Task: estimate the hybrid DFT (HSE06) result for Yb2AgAuIn4 (space group Amm2) (-1.5% uniaxial strain along [010]) (remark: doubtful).
Answer: DOS within ~0.2 eV of EF 0.257 states/eV per atom

Task: estimate the BEEF-vdW result for NiCrSb2 (space group P63/mmc) (remark: not the ground state).
Answer: DOS within ~0.2 eV of EF 0.664 states/eV per atom, spin polarization near EF 6.48 % and largest atomic spin magnetic moment 3.469 μB

Task: estimate the BLYP result for AuAl8 (space group I4/mmm).
Answer: DOS within ~0.2 eV of EF 0.332 states/eV per atom

Task: estimate the DFT (r2SCAN) result for ScInGaTiO₆ (space group #146) (remark: doubtful).
Answer: DOS within ~0.2 eV of EF 0.180 states/eV per atom

Task: estimate the revTPSS result for MgScAl₆ (space group #123) (-1% biaxial strain in the (001) plane).
Answer: DOS within ~0.2 eV of EF 0.379 states/eV per atom, strain-induced change in total energy 2.142 meV atom⁻¹ and average in-plane stress (tensile positive) -1.868 GPa

Q: What does LDA+SOC give for NbV₅ (space group #164) (-2% uniaxial strain along [0001])?
A: The DOS within ~0.2 eV of EF is 1.632 states/eV per atom.

Task: estimate the DFT-PBEsol result for In₂GeO (space group #122) (remark: doubtful: the average over energy may be far from the value at the Fermi level itself, and can even change the other way).
Answer: DOS within ~0.2 eV of EF 0.110 states/eV per atom

Task: estimate the r2SCAN+D3(BJ) result for Sc₄Bi₂SeS (space group #119) (on the lattice of In4Bi2SeS).
Answer: DOS within ~0.2 eV of EF 0.640 states/eV per atom